- tetragonal PbTiO3 (space group P4mm), interstitial Si: DD-RSH-CAM (remark: a lower state may be missing; this method missed its lab check on levels) emission FWHM at room temperature for hole capture in charge state +3 0.63 eV
- otherwise Cl-covered Ge(001)-2×1, reaction Si2H6(g) → SiH3* + SiH3* (dissociative adsorption) at the two atoms of one dimer (bare Ge and bare Ge), 2.56 nm² cell: r²SCAN+rVV10 (remark: this method missed its lab check on barriers; the saddle may be that of another motion) surface reaction barrier from the adsorbed reactant, E_act 0.56 eV, energy of the transition state above the separated reactants -0.39 eV, reverse activation barrier E_a(rev) 1.84 eV, energetic span of the reaction path (largest rise from any state to a later one) 0.56 eV
- AlN (space group P63mc), B4 structure, tensile axis ∥ [0001], uniaxial stress state: RPBE (remark: the same calculation in r2SCAN missed its lab check) tensile σ_ideal (first true-stress peak) 35.5 GPa
- monoclinic HfO2 (space group P21/c), C_Hf, neutral, off-site C, vacancy–interstitial-like, defect concentration 1×10²⁰ cm⁻³, directionally averaged: PBEsol (partly with r²SCAN force constants) + T-matrix and Boltzmann transport (remark: the same calculation in r2SCAN missed its lab check; the host's anharmonic force constants fit less well than usual) lattice thermal conductivity (T = 300 K, boundary mean free path Λ_b = 20 nm) 4.24 W m⁻¹ K⁻¹, lattice thermal conductivity (T = 300 K, boundary mean free path Λ_b = 100 nm) 6.10 W m⁻¹ K⁻¹, lattice thermal conductivity (T = 300 K, boundary mean free path Λ_b = 1000 nm) 8.30 W m⁻¹ K⁻¹
- amorphous SiO2 with 4.1 OH/nm², reaction O-H* + RuO4 → O-RuO3(OH)* at a full inhibitor layer of butyltrihydroxysilane (bound by Si(nBu)(OH)3 + H* → SiC4H11O2* + H2O; 2.8 per nm²), less one molecule per cell,, supercell area 1.45 nm², p_gas = 10 Pa: transition-state theory on optB88-vdW//r²SCAN+rVV10 (remark: not checked against measurements; one patch of a glass that a learned potential made; the slab has a lower form; with estimated vibrations) log10 k_fwd (k_fwd in s⁻¹, adsorbed reactant) at 250 °C 0.6
- amorphous In-Ga-Zn oxide (In:Ga:Zn = 3:1:2), Zn atom (neighbours O at 1.94, 1.98, 1.99 and 2.14 Å; nearest metal Zn at 2.78 Å; 3.58 Å from the defect) at an O vacancy (charge +2; the missing O was bonded to 1 In, 1 Ga and 2 Zn; nearest metals Ga at 1.9 Å, In at 2.4 Å, Zn at 2.4 Å, Zn at 2.9 Å and Zn at 3.0 Å): LAK on r²SCAN geometries (remark: such values missed their lab check; a learned potential made the glass; includes a lasting rearrangement of the glass; the sign means little, as η is near 1) ⁶⁷Zn quadrupolar coupling constant C_Q 24.5 MHz, quadrupole asymmetry parameter η 0.93
- Hf(NMe2)4 adsorbed on bare amorphous InGaZnO4, associative (non-dissociative) adsorption at 0.86 nm⁻²: r²SCAN+rVV10 (remark: partly dissociated, with a bond stretched by over 18%; one small patch, and a learned potential made the glass) adsorption-induced deformation energy of the surface 1.84 eV, adsorbate preparation energy 3.68 eV, adsorbate-surface interaction energy relative to the deformed fragments -9.88 eV, adsorption energy contribution from nonlocal vdW correlation -1.11 eV
- dissociative ionization of gaseous FeCl(CO) by electron impact to give FeCl + CO⁺ + 2 e⁻: ωB97M-V//ωB97X-D3(BJ) (remark: not checked against measurements; a ground state's spin is unsure) 0 K thermochemical threshold energy 15.76 eV